First-principles data

| crystal | symmetry | system | method | result |
|---|---|---|---|---|
| VSiSb | No. 129 | - | PBEsol | ρ0λ within the basal plane 41.02 10⁻¹⁶ Ω m²; ρλ product along [001] 52.36 10⁻¹⁶ Ω m²; Poisson's ratio (Voigt–Reuss–Hill average) 0.180; polycrystalline P-wave velocity 6.528 km s⁻¹; polycrystalline shear wave velocity 4.079 km s⁻¹; elastic-constant Debye temperature TD 530.6 K |
| tantalum | No. 229 | uniaxial strain ∥ [111]: +2.4% | WC | ρ0λ within the basal plane 4.256 10⁻¹⁶ Ω m²; ρλ product along [001] 4.138 10⁻¹⁶ Ω m² |
| ZnRh₃ | No. 187 | - | r2SCAN | ρ0λ within the basal plane 5.492 10⁻¹⁶ Ω m²; ρλ product along [001] 10.45 10⁻¹⁶ Ω m² |
| SrCuGe | P-6m2 | - | r2SCAN | ρ0λ within the basal plane 11.28 10⁻¹⁶ Ω m² |
| TaCu | No. 187 | - | LDA | ρ0λ within the basal plane 8.764 10⁻¹⁶ Ω m²; ρλ product along [001] 9.595 10⁻¹⁶ Ω m² |
| NiAuSn2 | P-3m1 | - | r2SCAN | ρ0λ within the basal plane 9.320 10⁻¹⁶ Ω m²; ρλ product along [001] 14.24 10⁻¹⁶ Ω m² |
| PtPd | No. 187 | - | SOGGA | ρ0λ within the basal plane 3.891 10⁻¹⁶ Ω m²; ρλ product along [001] 8.015 10⁻¹⁶ Ω m²; E − E(CuPt-type) 54.22 meV per atom |
| bcc potassium | - | +2% equibiaxial strain in (001), other strain components zero | optPBE-vdW | ρ0λ within the basal plane 22.38 10⁻¹⁶ Ω m²; ρλ product along [001] 22.48 10⁻¹⁶ Ω m²; total energy per atom referenced to zero strain 1.326 meV per atom; average in-plane normal stress (+ tensile, − compressive) 0.150 GPa |
| ruthenium monoboride | No. 109 | - | BEEF-vdW | ρ0λ within the basal plane 9.856 10⁻¹⁶ Ω m²; ρλ product along [001] 10.63 10⁻¹⁶ Ω m² |
| Ti3Sn | P4/mmm | - | PBEsol | ρ0λ within the basal plane 11.65 10⁻¹⁶ Ω m²; ρλ product along [001] 11.93 10⁻¹⁶ Ω m² |
| BaMgCu₂ | No. 166 | at the lattice parameters of BaMgAu₂ | PBEsol | ρ0λ within the basal plane 13.06 10⁻¹⁶ Ω m²; ρλ product along [001] 23.33 10⁻¹⁶ Ω m² |
| MgZr3Ti2 | P4/mmm | - | PBEsol | ρ0λ within the basal plane 8.608 10⁻¹⁶ Ω m²; ρλ product along [001] 29.34 10⁻¹⁶ Ω m²; Poisson's ratio (Voigt–Reuss–Hill average) 0.291; polycrystalline P-wave velocity 5.057 km s⁻¹; polycrystalline shear wave velocity 2.747 km s⁻¹; elastic-constant Debye temperature TD 333.6 K |
| BaAg2InSn | I-4m2 | - | PBEsol | ρ0λ within the basal plane 10.85 10⁻¹⁶ Ω m²; ρλ product along [001] 25.21 10⁻¹⁶ Ω m²; Poisson's ratio (Voigt–Reuss–Hill average) 0.332; polycrystalline P-wave velocity 3.283 km s⁻¹; polycrystalline shear wave velocity 1.648 km s⁻¹; elastic-constant Debye temperature TD 185.8 K |
| B11 TiAu | - | - | PBEsol | ρ0λ within the basal plane 11.20 10⁻¹⁶ Ω m²; ρλ product along [001] 25.98 10⁻¹⁶ Ω m² |
| SrCaNiGa | No. 160 | - | r2SCAN | ρ0λ within the basal plane 12.24 10⁻¹⁶ Ω m²; ρλ product along [001] 19.58 10⁻¹⁶ Ω m² |
| CuRh2 | P-3m1 | on the lattice of IrRh2 | PBEsol | ρ0λ within the basal plane 5.559 10⁻¹⁶ Ω m²; ρλ product along [001] 6.891 10⁻¹⁶ Ω m² |